{"formula": "RaYCuFeO5", "sg": "P4mm, #99", "xc": "r²SCAN+U", "mean Bader atomic volume of radium [Å³]": 24.8, "mean Bader atomic volume of yttrium [Å³]": 11.9, "mean Bader atomic volume of copper [Å³]": 10.2, "mean Bader atomic volume of iron [Å³]": 8.6, "mean Bader atomic volume of oxygen [Å³]": 12.8}
{"formula": "VTe2", "sg": "C2/m, #12", "xc": "r²SCAN+rVV10", "⟨q_Bader⟩(V) [e]": 1.14, "⟨q_Bader⟩(Te) [e]": -0.57}
{"formula": "MnV5Cl12", "sg": "C2/m, #12", "xc": "r²SCAN+U+rVV10 shifted to the HSE06 gap", "refractive index n for 589 nm light polarised normal to (001)": 1.85, "principal refractive index at 589 nm (30° from a)": 1.93, "refractive index for 589 nm light polarised at an angle of 30° to the b-axis": 1.94}
{"formula": "Sr3LaTi4O12", "sg": "Amm2, #38", "xc": "r²SCAN+U", "heat of formation [eV atom⁻¹]": -3.5}
{"formula": "Na3H2I", "sg": "Immm, #71", "xc": "r²SCAN shifted to the HSE06 gap", "static refractive index n(0)": 1.76, "optical permittivity ε_opt": 3.10, "refractive index at a wavelength of 589 nm": 1.81, "optical anisotropy Δn in the long-wavelength limit": 0.009, "refractive-index anisotropy at 589 nm": 0.010, "Abbe number (νd)": 22}
{"formula": "UHBrCl", "sg": "R3m, #160", "xc": "r²SCAN+rVV10", "U 6d orbital occupancy per atom": 1.8, "DOS-weighted average of E − E_VBM over occupied U 6d states [eV]": -5.06, "U 5f orbital occupancy per atom": 3.2, "DOS-weighted average of E − E_VBM over occupied U 5f states [eV]": -0.34, "H 1s orbital occupancy per atom": 1.1, "DOS-weighted average of E − E_VBM over occupied H 1s states [eV]": -4.49}
{"formula": "La8P3OTe4", "sg": "R-3m", "xc": "r²SCAN+rVV10", "mean Bader atomic volume of lanthanum [Å³]": 23.6, "mean Bader atomic volume of phosphorus [Å³]": 31.6, "mean Bader atomic volume of oxygen [Å³]": 18.1, "mean Bader atomic volume of tellurium [Å³]": 40.8}
{"formula": "Ba4BiP", "sg": "P4/mmm, #123", "xc": "r²SCAN+rVV10", "ratio of absorption cross-section to particle volume for a small sphere suspended in water at wavelengths of 400 to 700 nm [μm²/μm³]": 9.6, "ratio of absorption cross-section to particle volume for a small sphere suspended in water at wavelengths of 700 to 1350 nm [μm²/μm³]": 6.0}
{"formula": "Cs3HS2O8", "sg": "C2/m, #12", "xc": "DFT-HSE06", "calculated smallest direct band-gap energy Eg,dir [eV]": 7.24, "calculated Eg^SOC [eV]": 7.24}
{"formula": "Ba8NiCu2", "sg": "C2/m, #12", "xc": "r²SCAN+rVV10", "volume [Å³ per atom]": 48}
{"formula": "K2RuONI5", "sg": "Pnma", "xc": "r²SCAN+rVV10", "m*_DOS (electrons) [mₑ]": 1.4, "300 K effective density of conduction-band states NC [cm⁻³]": 4e+19, "energy separation between the two lowest conduction bands [eV]": 0.08, "hole effective mass mp* [mₑ]": 1.4, "DOS effective mass m*_DOS (holes) [mₑ]": 3.2, "Nv at 300 K [cm⁻³]": 1.4e+20}
{"formula": "LiBr3", "sg": "R-3m, #166", "xc": "r²SCAN+rVV10", "volume [Å³ per atom]": 28}
{"formula": "TaPd6Cu5", "sg": "Cmmm, #65", "xc": "DFT-r2SCAN", "Ta 5d orbital occupancy per atom": 3.7, "centroid of the occupied Ta 5d PDOS (EF = 0) [eV]": -3.80, "Pd 4d orbital occupancy per atom": 9.3, "centroid of the occupied Pd 4d PDOS (EF = 0) [eV]": -3.34, "Cu 3d orbital occupancy per atom": 9.8, "centroid of the occupied Cu 3d PDOS (EF = 0) [eV]": -2.47}
{"formula": "Tl3YbS3", "sg": "P21/m, #11", "xc": "r²SCAN+rVV10", "heat of formation [eV atom⁻¹]": -1.1}
{"formula": "Sc3AuAl3Si2", "sg": "P-62m, #189", "xc": "DFT-r2SCAN", "calculated energy gap [eV]": 0.0}
{"formula": "Nb2Cu", "sg": "P4/nmm", "xc": "DFT-r2SCAN", "volume [Å³ per atom]": 16}